When a-Al2O3/a-SiO2 interface with a nearby oxygen vacancy (z = 5.9 Å into a-SiO2 (z = 0 at interface 2), bonding neighbors: 2 Si) is calculated with TASK (remark: one site in one model; not converged with the cell's size; the same calculation in HSE06 missed its lab check), the trap energy ET − EV for the +2/0 transition, with respect to the a-Al2O3 valence band is 1.15 eV.